DFT results

Al₃CdGaO₈Zn [R3m], neutral Al vacancy defect, cell size N_atoms = 28 by r²SCAN+rVV10 -> cell spin magnetic moment 3 μ_B, highest spin moment of any atom 0.536 μ_B